Calculations on Sc<sub>6</sub>Ge<sub>2</sub>SiTe<sub>3</sub> (C2/m, monoclinic) with r²SCAN yield a CIE L* of 69, a CIELAB a* of 4, a b* (CIELAB color) of 0.00 and a colour coordinate C* (CIELAB) of 4.
Calculations on C<sub>14</sub>H<sub>6</sub>Br<sub>2</sub>O<sub>2</sub> (P-1, triclinic) with r2SCAN + SOC yield an energy separation of the spin-split valence bands of 0.00 meV, a spin-splitting coefficient α<sub>VB</sub> of 0.00 eV Å, a conduction-band spin splitting of 0.00 meV and a spin-splitting parameter α of the conduction band of 0.00 eV Å.
With r2SCAN+rVV10, we obtain for Rb<sub>4</sub>SmTm<sub>3</sub>Se<sub>8</sub> (R-3m, rhombohedral) an electron effective mass m* of 0.53 m₀.
Calculations on RaTaF<sub>7</sub> (P2<sub>1</sub>/m, monoclinic) with r²SCAN yield an electron effective mass at 6° from the c axis of 10 m₀ and an electron effective mass along [010] of 17 m₀.
Calculations on BiNiTaO<sub>6</sub> (P4<sub>2</sub>nm, tetragonal) with r2SCAN+U yield an electron effective mass m* of 1.40 m₀.
Calculations on AgMn2Se4 (Fd-3m) with r²SCAN yield a K<sub>0</sub> of 65 GPa.
Calculations on C<sub>9</sub>H<sub>6</sub>FeO<sub>8</sub> (P-1, triclinic) with r2SCAN+rVV10 yield a ∂E<sub>g</sub>/∂p of 37.7 meV/GPa, a calculated hydrostatic deformation potential of the gap (dE_g/dlnV) of -0.45 eV, a calculated volume deformation potential of the minimum direct band gap of -0.51 eV and a bulk modulus B of 11.8 GPa.
With r2SCAN+rVV10, we obtain for CaGa2Sb2 (P63/mmc) a (ρλ)_max (worst transport axis) of 374 ×10⁻¹⁶ Ω m².